Calculated properties

## ZnHg5Se4Te2 (space group P3m1, #156)
optPBE-vdW results
elastic constant C44: 9.79 GPa
Poisson's ratio (Hill average): 0.375
longitudinal speed of sound in a polycrystal: 2.735 km/s
transverse speed of sound in a polycrystal: 1.224 km/s
elastic Debye temperature: 129.4 K

## SrRu2P2 (space group I4/mmm, #139)
DFT-LDA results
density of states within about 0.4 eV of the Fermi level: 0.340 states/eV per atom

## MgCdSnS3 (space group P3m1, #156), (11-20) plane strained biaxially by +1%
r2SCAN+D3(BJ) results
volume: 20.8 Å³ per atom

## K2LuInO4 (space group P2/m, #10)
HSE06+BSE results
refractive index at 589 nm with excitons: 1.977

## Ba2NCl (space group R-3m, #166)
DFT (PBEsol) results
lowest optical phonon at the zone centre (negative if imaginary): 65.86 cm⁻¹

## BaWS4 (space group I4_1/a, #88)
vdW-DF3-opt1 results
volume: 27.6 Å³ per atom

## NaSrZnAs (space group Imm2)
DFT (r2SCAN) results
highest zone-centre vibration of the computed cell: 166.2 cm⁻¹

## Rb2YScS4 (space group P-3m1)
DFT (r2SCAN) results
hole mass (harmonic mean over directions): 0.680 m_e

## Rb2Li2SeTe (space group P4mm, #99)
vdW-DF-cx results
computed band gap: 2.26 eV

## Ti2Ru3Al (space group P4/mmm)
r2SCAN+SOC results
volume: 14.0 Å³ per atom

## Ca2HgNSb (space group P4/mmm, #123)
DFT (r2SCAN) results
formation energy: -0.72 eV per atom

## BaCaBeSb2 (space group Cmc21), at 2 GPa
PET-MAD-S 1.6+D3(BJ) (machine-learned potential) results
volume: 28.1 Å³ per atom

## rock-salt PbS, uniaxial strain ε = +1.5% along [110]
r2SCAN+rVV10 results
density: 7.538 g/cm³
mean distance to the nearest neighbour: 2.969 Å
shortest distance from S to its first shell of neighbours: 2.969 Å
longest distance from S to its first shell of neighbours: 2.980 Å
mean transverse strain: -0.481 %
experiment: unstrained PbS (Fm-3m): density = 7.597 g/cm³

## Pb2SnSTe2 (space group P3m1, #156), (0001) plane strained biaxially by -0.8%
DFT (PBEsol) results
volume: 29.6 Å³ per atom

## Mg2Zn3S4Te (space group R3m, #160), (0001) plane strained biaxially by -1.5%
hybrid DFT (HSE06) results
lowest optical phonon at the zone centre (negative if imaginary): 28.83 cm⁻¹

## RbCs4AuP2 (space group R-3m, #166)
HSE03 results
bulk modulus: 17 GPa

## Sr3ZnO (space group Pm-3m, #221)
SCAN results
volume: 27.3 Å³ per atom

## Li2GeO3 (space group Cc, #9)
MACE-MPA-0+D3(BJ) (machine-learned potential) results
bulk modulus: 78 GPa

## cubic CsK2Sb
DFT (r2SCAN) results
Poisson's ratio (Hill average): 0.229
longitudinal speed of sound in a polycrystal: 2.840 km/s
transverse speed of sound in a polycrystal: 1.684 km/s
elastic Debye temperature: 161.8 K

## SrAl2TeSe3 (space group Aem2, #39)
DFT (PBEsol) results
static dielectric constant: 10.4

## TiNb7 (space group P4/mmm, #123)
DFT (PBEsol) results
remark: without LO-TO splitting
highest zone-center phonon frequency: 226 cm⁻¹

## HfZr3 (space group Pmm2, #25)
SOGGA results
volume: 22.2 Å³ per atom

## ZrNbV2N4 (space group Pmm2, #25)
DFT (r2SCAN) results
volume: 9.9 Å³ per atom

## Hf2Ru (space group P-3m1, #164)
hybrid DFT (HSE06) results
lowest optical phonon at the zone centre (negative if imaginary): 77.56 cm⁻¹

## AuAgCu (space group Imm2, #44)
DFT (PBEsol) results
volume: 15.1 Å³ per atom

## NbRuPtPd (space group Pmmm, #47)
hybrid DFT (HSE06) results
density of states within about 0.2 eV of the Fermi level: 0.535 states/eV per atom
mean Fermi velocity: 4.392 10⁵ m/s

## V4InC2As (space group P-6m2, #187)
DFT (PBEsol) results
volume: 12.2 Å³ per atom

## Sr2Zn2In2Cd3Ga (space group C2, #5)
hybrid DFT (HSE06) results
volume: 25.1 Å³ per atom

## CdP2 (space group I4_122, #98)
DFT (PBEsol) results
shear modulus (Hill average): 28.12 GPa
Young's modulus (Hill average): 72.02 GPa
elastic constant C11: 65.17 GPa
elastic constant C12: 46.33 GPa
elastic constant C13: 41.32 GPa
elastic constant C33: 116.2 GPa

## CaO2 (space group Pa-3)
r2SCAN+D3(BJ) results
lowest optical phonon at the zone centre (negative if imaginary): 118.9 cm⁻¹
mean electronic relative permittivity: 3.031
long-wavelength refractive index (mean over directions): 1.741
birefringence (extraordinary less ordinary index): 0.000
experiment: CaO2 (tetragonal, I4/mmm): refractive index = 1.895 (at 589 nm)

## Ti2Mo2Rh (space group I4/mmm, #139)
hybrid DFT (HSE06) results
density of states within about 0.2 eV of the Fermi level: 0.261 states/eV per atom

## HfSnGe2O8 (space group Cmmm)
DFT (PBEsol) results
lowest optical phonon at the zone centre (negative if imaginary): 83.26 cm⁻¹
mean electronic relative permittivity: 4.699
long-wavelength refractive index (mean over directions): 2.168